Crystal, System, Functional, Theoretical band gap Eg [eV]
hafnia, "film, in (100) orientation,, ~9 Å thick, outermost Hf replaced by Sn", HSE06@PBE, 1.93